| formula | case | method | remark | O 1s binding energy shift without final-state effects, relative to the O average in the defect-free film [eV] | initial-state O 1s core-level binding energy shift relative to the same atom in the defect-free structure [eV] |
|---|---|---|---|---|---|
| amorphous gallium-zinc oxide (2:1 Ga:Zn) | O atom (bonded to 1 Ga and 2 Zn; 2.80 Å from the defect) at an O vacancy (charge 0; the missing O was bonded to 2 Ga and 1 Zn; nearest metals Ga at 1.5 Å, Ga at 1.6 Å, Zn at 3.3 Å, Ga at 3.3 Å and Ga at 3.5 Å) | r²SCAN | not checked against measurements; a learned potential made the glass; with the core hole its sign may differ | -0.84 | -0.05 |